Calculated properties

- α-cristobalite SiO2(101) slab bearing 4.9 single silanols (≡Si-OH) per square nanometer of surface, band of the bend of OH bonded to Si (mixed with the Si-O stretch of OH bonded to Si; motion of the slab's own bonds; the higher in wavenumber of 2 such; 4 modes per cell) at the reacting site before the step O-SiMe3* + BCl3 → O-BCl2* + SiMe3Cl (earlier: SiMe3(NMe2) binds at O-H and loses NMe2 as HNMe2), cell area 1.6 nm²: rev-vdW-DF2 (remark: not checked against measurements) infrared intensity (per cell, field normal to the surface) 31 km/mol